Simulation summary

formula & symmetry & theory & nuclear quadrupole coupling constant (NQCC) of ¹²¹Sb [mm/s] \\
\hline
YSbBr6 & R-3 & r²SCAN+rVV10 & 0.16 \\